Computed values

r2SCAN meta-GGA predicts that Pt3Zn5 (Cmmm) has a Pt 5d electron count per atom (filled states) of 9.3, a normalized first moment of the occupied Pt 5d projected density of states about E_F of -3.75 eV, a Zn 3d electron count per atom (filled states) of 10 and a normalized first moment of the occupied Zn 3d projected density of states about E_F of -7.81 eV.